Calculated properties

At the one-shot HSE06 on r2SCAN+rVV10 orbitals and geometries level, a free-standing (101) film of 8 cation layers cut from tetragonal (P42/nmc) ZrO2 (indexed on a 3.6 × 3.6 × 5.2 Å cell, with 4 × (O replaced by 2 F) on each face per 45 Å² cell) (remark: not checked against measurements; it may have no barrier to the lower form; only metastable; the k-mesh can miss a band edge) shows a depth of the bulk conduction band minimum below the higher of the two surface vacuum levels of 4.18 eV and an electron affinity (EA) based on the bulk conduction band edge, on the side where the vacuum level is lower of 4.15 eV.
According to r2SCAN+rVV10, a free-standing HfO2 slab (parent phase: monoclinic P21/c, orientation: (011), cation layers: 8) (double-sided H2O adsorption, 2 per side per 37 Å² cell) (remark: not checked against measurements; sensitive to the arrangement of H; the k-mesh can miss a band edge) has an Eea relative to the bulk conduction-band edge (mean of both sides) of 2.23 eV.